Simulation summary

ordered Zr0.25Ti0.75PtPd2 (space group I4/mmm, #139)
functional: DFT (PBEsol)
transverse speed of sound in a polycrystal: 2.881 km/s
elastic Debye temperature: 389.3 K

Mg4RhNi (100) (space group I422, #97), slab thickness = 6.2 Å
functional: DFT (PBEsol)
work function: 3.47 eV

Ca2MgIn6 (10-10) (space group P-3m1, #164), slab thickness = 11.1 Å
functional: r2SCAN+SOC
remark: doubtful: it includes the strain energy of another functional's geometry
surface energy: 0.54 J/m2

Sr2Zn2Sb2O (space group P63/mmc), Al substituting for Zn, 1 in 12
functional: HSE06 hybrid DFT
remark: doubtful: it includes the strain energy of another functional's geometry
substitution energy: 0.24 eV

TiNb2C2 (110) (space group C2/c, #15), slab thickness = 17.8 Å
functional: vdW-DF-cx
remark: doubtful: it includes the strain energy of another functional's geometry
surface energy: 3.58 J/m2

V4SiSb2 (101) (space group I4/mcm, #140), slab thickness = 8.4 Å
functional: WC
work function: 4.32 eV

TaV2Mn3 (space group P4/mmm, #123), neutral tantalum-on-vanadium antisite (Ta_{V}), 24-atom supercell
functional: r2SCAN+rVV10
density of states within about 0.4 eV of the Fermi level: 0.359 states/eV per atom

Ti5Rh3 (space group P63/mcm), neutral Ti vacancy (8-fold site), 32-atom cell, Ti-rich
functional: r2SCAN meta-GGA
formation energy: 1.08 eV

Ti4FeRh (space group P4/mmm, #123)
functional: PET-OMat-S (machine-learned potential)
elastic constant C44: 64.53 GPa
Poisson's ratio (Hill average): 0.308
longitudinal speed of sound in a polycrystal: 6.055 km/s
transverse speed of sound in a polycrystal: 3.192 km/s
elastic Debye temperature: 432.8 K

Pb3SSe2 (010) (space group C2/c, #15), slab thickness = 12.8 Å
functional: r2SCAN+rVV10
surface energy: 0.49 J/m2

CdGeTeO6 (space group P312, #149), neutral cadmium interstitial (Cd_{i}), 27-atom simulation cell, with respect to the elemental phases
functional: LAK
remark: doubtful: it includes the strain energy of another functional's geometry
formation energy: 3.56 eV

ordered AlAs0.2P0.6Sb0.2 (space group Cm, #8)
functional: DFT-LDA
remark: doubtful: it includes the strain energy of another functional's geometry
energy of mixing from Al5As4Sb and Al5P4Sb in the Imm2 structure: 1.998 meV/atom

BaCu2O2 (space group I4_1/amd, #141), substitutional B impurity at the Cu site, 1 in every 12 substituted
functional: r2SCAN meta-GGA
substitution energy: -0.62 eV

Ag2TlAsS4 (space group I222), (010) surface, 10.2 Å film
functional: r2SCAN meta-GGA
surface energy: 0.19 J/m2

LaAuZn2Si (space group Imm2)
functional: WC
density of states within about 0.2 eV of the Fermi level: 0.361 states/eV per atom

Co4Cu3 (11-20) (space group R-3m, #166), slab thickness = 3.7 Å
functional: r2SCAN meta-GGA
mean distance to the nearest neighbour: 2.344 Å
distance between the film's outermost nuclei: 2.453 Å
shortest distance between two atoms: 2.196 Å